DFT results

Calculations on CrSb2(001) surface (Pnnm, orthorhombic) (d_slab = 7.9 Å) with GGA-PBE yield a work function of 4.14 eV.